First-principles data

Calculations on the initial uptake of MoCl5 after the inhibitor 2,2,6,6-tetramethyl-3,5-heptanedione (enol) (100 Pa; a full layer wherever it stays) on pair of bare Mo(110) and, as its reference, amorphous SiO₂ with 4.1 OH/nm² (precursor pressure of 10 Pa) with transition-state theory on r²SCAN+rVV10 (no better than guessing on published processes) (remark: this method missed its lab check on sticking probabilities; first steps on ideal surfaces, not a film's selectivity; one patch of a glass that a learned potential made; the slab has a lower form; this approach missed its lab check on selectivity; uptake on Mo(110) may be too high; uptake on SiO2 may be too low) yield a log10 of the ratio of the uptake rate on Mo(110) to that on SiO₂ at 250 °C of 9.4, a log10 of the ratio of the uptake rate on Mo(110) to that on SiO₂ at 400 °C of 8.6 and a log10 of the ratio of the uptake rate on Mo(110) to that on SiO₂ at 550 °C of 8.0.